DFT results

Task: estimate the r²SCAN result for a neutral Ti-on-Ag antisite in Ti2AgAl3 [P3m1] (24-atom cell).
Answer: near-Fermi-level density of states (DOS, window half-width ≈ 0.4 eV) 0.703 states/eV per atom

Q: What does r²SCAN+rVV10 give for Ta8Rh2GaSn [P422]?
A: The ΔEf is -0.16 eV atom⁻¹.